DFT results

## single In adatom on α-cristobalite SiO2(101) with 2.4 OSiMe3 and 2.4 OH per nm², unreacted with the surface
r2SCAN+rVV10 results
remark: this method missed its lab check; an atom lies within the surface
energy released on adsorbing a free atom from vacuum (positive if exothermic): 0.67 eV

## single Ti adatom on bare rutile TiO2(110), unreacted with the surface
GGA-PBEsol results
remark: the same calculation in r2SCAN+rVV10 missed its lab check; the intact adatom is only metastable; depends on the slab's thickness
energy released on adsorbing a free atom from vacuum (positive if exothermic): 6.17 eV

## a single Mn adatom on monolayer MoTe2, unreacted with the surface
r2SCAN+rVV10 results
remark: this method missed its lab check; an atom lies within the surface
energy released on adsorbing a free atom from vacuum (positive if exothermic): 2.42 eV

## single Ti adatom on bare C54-TiSi2(001), including any reaction with the surface
r2SCAN+rVV10 results
remark: this method missed its lab check; may include a change of the surface itself; it reacts with the surface, and a lower structure may well be missing; the thin slab distorts; the surface is metastable, as it has a lower form
energy released on adsorbing a free atom from vacuum (positive if exothermic): 7.20 eV

## Ni adatom on Ir(111), unreacted with the surface
r2SCAN+rVV10 results
remark: this method missed its lab check
energy released on adsorbing a free atom from vacuum (positive if exothermic): 4.06 eV

## lone Pd adatom on Mo(110) with 0.5 ML of O preadsorbed at threefold hollows in a (2×1) pattern, including any reaction with the surface
RPBE results
remark: the same calculation in r2SCAN+rVV10 missed its lab check; it reacts with the surface, and a lower structure may well be missing
energy released on adsorbing a free atom from vacuum (positive if exothermic): 2.80 eV

## single In atom adsorbed on clean GaAs(110), unreacted with the surface
HSE06+D3(BJ)//r2SCAN+rVV10 results
remark: the same calculation in r2SCAN+rVV10 missed its lab check
energy released on adsorbing a free atom from vacuum (positive if exothermic): 2.13 eV

## single Sn adatom on a free monolayer of MoS2, with one top S in 16 missing, unreacted with the surface
r2SCAN+rVV10 results
remark: this method missed its lab check
energy released on adsorbing a free atom from vacuum (positive if exothermic): 3.46 eV